{"compound": "rhombohedral caesium lead bromide", "space_group": "R-3c", "method": "HSE06", "calculated electronic band gap [eV]": 2.63}
{"compound": "monoclinic NbYSe₄", "space_group": "C2/c", "system": "+2% (010) biaxial strain, out-of-plane dimension fixed", "method": "GGA-PBEsol", "calculated electronic band gap [eV]": 0.00}